First-principles data

Within SCAN, tetragonal lanthanum platinum gallium nitride (LaPtGaN) [No. 129] is found to have a density of states within about 0.2 eV of the Fermi level of 0.295 states/eV per atom.

monoclinic TiSeS$_{4}$ [No. 10] was studied in r²SCAN+D3(BJ), where its onset of strong absorption (10 per μm) equals 1.101 eV, its reflectance at 589 nm equals 36.76 %, its refractive index at 589 nm equals 3.108, its extinction coefficient at 589 nm equals 1.668, its refractive index at 193 nm equals 0.742 and its extinction coefficient at 193 nm equals 2.045.

Within DFT (r2SCAN), monoclinic Fe-Co-Al compound Fe$_{7}$Co$_{2}$Al$_{3}$ [No. 12] is found to have a density of states within about 0.4 eV of the Fermi level of 0.644 states/eV per atom, a spin polarisation near the Fermi level of -42.68 % and a largest spin moment on one atom of 2.636 μB.

Within vdW-DF-C09, rhombohedral cadmium indium sulfide (CdIn$_{2}$S$_{4}$) [No. 166] (lattice fixed to that of CdBi$_{2}$S$_{4}$) is found to have a theoretical band gap of 0.60 eV. In experiments on unstrained CdIn2S4 (spinel, Fd-3m), the band gap is 2.3 eV.

InGaAl2Sb4 [R3m] was studied in rSCAN, where its volume equals 30.8 Å³/atom.

Within MACE-MPA-0 (machine-learned potential), rhombohedral ordered SnS$_{0.4}$Se$_{0.4}$Te$_{0.2}$ [No. 160] is found to have a volume of 27.6 Å³/atom.

Within DFT (r2SCAN), orthorhombic iron lead silicide (FePbSi) [No. 46] (remark: not the ground state) is found to have a net magnetic moment of 0.57 μB/atom.

Within DFT (LDA), orthorhombic Sc-Fe-Ag compound Sc$_{6}$FeAg$_{2}$ [No. 38] (+1.6% isotropic strain within the (010) plane) is found to have a density of states within about 0.2 eV of the Fermi level of 1.674 states/eV per atom.

tetragonal La-Fe-Al compound LaFe$_{4}$Al$_{8}$ [No. 139] (NM calculation) was studied in DFT (r2SCAN), where its lattice constant a equals 8.743 Å, its lattice constant c equals 4.942 Å, its density equals 5.082 g/cm³ and its mean distance to the nearest neighbour equals 2.582 Å. Experimentally, LaFe4Al8 (ThMn12 type, I4/mmm) has a = 8.82 Å (X-ray diffraction).

Within DFT (r2SCAN), Zr3TaC2N2 [R-3m] is found to have a lattice constant a of 3.242 Å, a lattice constant c of 31.79 Å, a density of 8.722 g/cm³ and a mean distance to the nearest neighbour of 2.278 Å.

tetragonal Ag-Ga compound Ag$_{4}$Ga [No. 121] was studied in DFT (r2SCAN), where its density equals 8.942 g/cm³, its mean distance to the nearest neighbour equals 2.575 Å, its lattice constant a equals 5.538 Å, its lattice constant c equals 6.069 Å and its mean distance from the Ag site to its 11 nearest neighbours equals 2.952 Å.

Within DFT (PBEsol), monoclinic PbZn$_{4}$S$_{2}$Te$_{3}$ [No. 8] is found to have a volume of 26.5 Å³/atom.

Within r²SCAN+rVV10, orthorhombic MnAl$_{6}$ (-0.75% [001] uniaxial strain) is found to have a volume of 14.8 Å³/atom.

Within DFT (r2SCAN), orthorhombic Nb-In compound Nb$_{5}$In$_{3}$ [No. 65] (remark: without LO-TO splitting) is found to have a highest zone-center phonon frequency of 240 cm-1.

Within DD-r²SCANH, YCuS2 [C2/m] is found to have a theoretical band gap of 2.73 eV.

Within PET-MAD-S 1.6 (machine-learned potential), Cd3HgSe4 [Pm] (-3.6% biaxial strain in the (100) plane) is found to have an energy relative to the unstrained cell of 19.03 meV/atom and a mean in-plane stress, positive in tension of -2.964 GPa.

cubic strontium manganese niobium oxide (Sr$_{2}$MnNbO$_{6}$) [No. 225] (initial space group: Fm-3m) was studied in MACE-MPA-0 (machine-learned potential), where its volume equals 13.1 Å³/atom.

CaTl2Bi2 [P63/mmc] was studied in DFT (r2SCAN), where its formation energy equals -0.27 eV/atom.

perovskite KZnF3 [Pm-3m] (+2.4% biaxial strain in the (110) plane) was studied in GW (G0W0@PBE), where its theoretical smallest direct gap equals 8.735 eV.

Within GW (G0W0@HSE06), rhombohedral rubidium cadmium arsenide (Rb$_{4}$CdAs$_{2}$) [No. 166] is found to have a theoretical band gap of 1.61 eV.

tetragonal Cs-Ca-Bi compound CsCaBi [No. 129] (at 3 gigapascals) was studied in DFT (r2SCAN), where its elastic constant C33 equals 45.16 GPa, its elastic constant C44 equals 2.05 GPa, its Poisson's ratio (Hill average) equals 0.388, its longitudinal speed of sound in a polycrystal equals 2.727 km/s, its transverse speed of sound in a polycrystal equals 1.165 km/s and its elastic Debye temperature equals 114.6 K.

Within DFT (LDA), NbVB6 [Cm] (remark: doubtful: it includes the strain energy of another functional's geometry) is found to have a formation energy of -0.47 eV/atom.

Within DFT (r2SCAN), tetragonal lanthanum chromium nitride (La$_{3}$Cr$_{2}$N$_{6}$) [No. 139] ((110)-layered antiferromagnetic order) is found to have a theoretical band gap of 0.00 eV.

Within DFT (r2SCAN), TaCoTe5 [Cmcm] is found to have a theoretical band gap of 0.00 eV.